{"compound": "uncovered W(100) substrate", "system": "one impact of a neutral 8 eV He atom, incident along the normal, on a line that passes 1.29 Å from W at the top and 1.64 Å from W at the top, slab at 0 K", "method": "RPBE molecular dynamics", "remark": "not checked against measurements; the slab relaxed to another structure in this functional; one trajectory, not a mean", "max. He depth relative to the highest host atom (positive below, negative above) [Å]": 0.33, "greatest recoil energy of any of the slab's atoms [eV]": 0.46}